## monoclinic ordered Sn0.375Si0.125Ge0.5 in Cm, no. 8, neutral vacancy on the Sn sublattice (site 3 of 3), 32-atom cell, from the pure elements
WC results
remark: doubtful: it includes the strain energy of another functional's geometry
defect formation energy: 1.43 eV

## skutterudite cobalt triarsenide, neutral vacancy on the As sublattice, 32-atom cell, Co-rich
DFT (r2SCAN) results
remark: doubtful: it includes the strain energy of another functional's geometry
defect formation energy: 2.79 eV

## tetragonal Ba2ZrSnO6 (barium zirconium tin oxide) in P4/mmm, no. 123, neutral vacancy on the O sublattice (next to 2 Sn), 30-atom cell, from the pure elements
SCAN results
remark: doubtful: it includes the strain energy of another functional's geometry
defect formation energy: 5.07 eV

## rhombohedral GeMg2O6Ti in R3, no. 146, neutral Mg-on-Ti antisite defect, 40-atom cell, from the pure elements
DFT (LDA) results
remark: doubtful: it includes the strain energy of another functional's geometry
defect formation energy: 7.08 eV

## wurtzite aluminum arsenide, neutral vacancy on the As sublattice, 36-atom cell, As-rich
DFT (PBE) results
remark: doubtful: it includes the strain energy of another functional's geometry
defect formation energy: 3.61 eV

## CaCl2-type GeO2 in Pnnm, neutral Ge vacancy, under -1% of biaxial strain in the (100) plane, 24-atom cell, Ge-rich
MACE-MPA-0 (machine-learned potential) results
defect formation energy: 10.62 eV

## PbFCl-type BaFI, neutral vacancy on the F sublattice, 24-atom cell, from the pure elements
DFT (PBEsol) results
defect formation energy: 6.10 eV

## rhombohedral ordered CdS0.5Se0.5 in R-3m, no. 166, neutral vacancy on the Se sublattice, 28-atom cell, from the pure elements
PET-OMat-S (machine-learned potential) results
defect formation energy: 1.49 eV

## trigonal MgCdZnO3 (magnesium cadmium zinc oxide) in P-3m1, no. 164, neutral Cd-on-Mg antisite defect, 48-atom cell, from the pure elements
DFT (PBE) results
defect formation energy: 3.74 eV

## triclinic AsGaInP in P1, no. 1, neutral Ga self-interstitial, 24-atom cell, from the pure elements
LAK results
remark: doubtful: it includes the strain energy of another functional's geometry
defect formation energy: 3.70 eV

## monoclinic Ge6Se5Te in Cm, no. 8, neutral vacancy on the Ge sublattice (site 3 of 4), 36-atom cell, from the pure elements
PBE+rVV10L results
remark: doubtful: it includes the strain energy of another functional's geometry
defect formation energy: 0.59 eV

## rhombohedral Ti2Ni2AlSb (titanium nickel aluminum antimonide) in R3m, no. 160, neutral vacancy on the Ni sublattice (next to 3 Al, 1 Sb and 4 Ti), 24-atom cell, from the pure elements
PET-OMat-S (machine-learned potential) results
defect formation energy: 2.64 eV